Compound; Symmetry; Functional; Formation enthalpy [eV atom⁻¹]
ordered Hf₀.₅Zr₀.₅NbO₄; I4̄; DFT-PBEsol; -3.0
MoW₂VSi₈; P4/mmm; DFT (LDA); -0.5
InCuCo; P6₃/mmc; DFT-PBEsol; 0.2
Pd2ZnBi; Fm-3m; DFT-PBE; -0.3